Simulation summary

| crystal | space group | system | method | result |
|---|---|---|---|---|
| Ga2PN | P-4m2 | at 2 GPa | PET-MAD-S 1.6 (machine-learned potential) | lowest optical phonon at the zone centre (negative if imaginary) 138.1 cm⁻¹ |
| chalcopyrite LiInTe2 | - | - | PBE | lowest optical phonon at the zone centre (negative if imaginary) 42.88 cm⁻¹ |
| RuNiAl2 | Fm-3m | - | MACE-MPA-0 (machine-learned potential) | lowest optical phonon at the zone centre (negative if imaginary) 212.6 cm⁻¹ |
| TaMn2Al | Fm-3m | - | SevenNet-l3i5 (machine-learned potential) | lowest optical phonon at the zone centre (negative if imaginary) 121.1 cm⁻¹ |
| Pb3S2Se | Immm | +1.5% uniaxial strain along [100] | optB88-vdW | lowest optical phonon at the zone centre (negative if imaginary) -34.00 cm⁻¹ |
| Pd5AlI2 | - | free-standing 2D crystal, +0.75% uniaxial strain in its plane, at right angles to a shortest lattice vector | MACE-MPA-0 (machine-learned potential) | lowest optical phonon at the zone centre (negative if imaginary) 55.59 cm⁻¹ |
| NaZnP | P4/nmm | - | PBEsol | lowest optical phonon at the zone centre (negative if imaginary) 109.4 cm⁻¹ |
| ScBa2NbO6 | P4/mmm | - | MACE-MPA-0 (machine-learned potential) | lowest optical phonon at the zone centre (negative if imaginary) -181.7 cm⁻¹ |
| MnFeCo6 | P4/mmm | - | SevenNet-l3i5 (machine-learned potential) | lowest optical phonon at the zone centre (negative if imaginary) 88.34 cm⁻¹ |
| MgSnN2 | R3m | - | LDA | lowest optical phonon at the zone centre (negative if imaginary) 121.3 cm⁻¹ |
| C15 ZrMo2 | Fd-3m | -0.8% biaxial strain in the (001) plane | PBEsol | lowest optical phonon at the zone centre (negative if imaginary) 169.4 cm⁻¹ |
| ordered Ge0.25Si0.75 | R3m | -1% biaxial strain in the (0001) plane | PBE | lowest optical phonon at the zone centre (negative if imaginary) 94.24 cm⁻¹ |
| LiBiF6 | R-3 | - | PBEsol | lowest optical phonon at the zone centre (negative if imaginary) 97.92 cm⁻¹; mean electronic relative permittivity 2.457; long-wavelength refractive index (mean over directions) 1.567; birefringence (extraordinary less ordinary index) 0.006 |
| Cu2InAlO4 | C2/m | - | PBE | lowest optical phonon at the zone centre (negative if imaginary) 100.1 cm⁻¹ |
| rhombohedral Sb | R-3m | +2.25% shear strain between [0001] and [1-100] | PET-OMat-S (machine-learned potential) | lowest optical phonon at the zone centre (negative if imaginary) 110.8 cm⁻¹ |
| ScAlBN3 | P3m1 | - | r²SCAN+rVV10 | lowest optical phonon at the zone centre (negative if imaginary) -71.71 cm⁻¹ |